Calculated properties

crystal; space group; functional; result
C4H4Al2Br6N2; P21/c; r2SCAN+rVV10; "mean net atomic charge of Al from Bader analysis 2.39 e; mean net atomic charge of C from Bader analysis 0.56 e; mean net atomic charge of N from Bader analysis -1.48 e; mean net atomic charge of H from Bader analysis 0.17 e; mean net atomic charge of Br from Bader analysis -0.78 e"
Pd2HfIn; P4/mmm; DFT (r2SCAN); "mean net atomic charge of Pd from Bader analysis -1.05 e; mean net atomic charge of Hf from Bader analysis 1.77 e; mean net atomic charge of In from Bader analysis 0.32 e"
Ca₃Ni₂Si₇; Cmmm, orthorhombic; DFT (r2SCAN); "mean net atomic charge of Ca from Bader analysis 1.32 e; mean net atomic charge of Ni from Bader analysis -0.85 e; mean net atomic charge of Si from Bader analysis -0.32 e"
ordered W₀.₅Mo₀.₅B; Amm2, orthorhombic; DFT (r2SCAN); "mean net atomic charge of W from Bader analysis 0.81 e; mean net atomic charge of Mo from Bader analysis 0.75 e; mean net atomic charge of B from Bader analysis -0.78 e"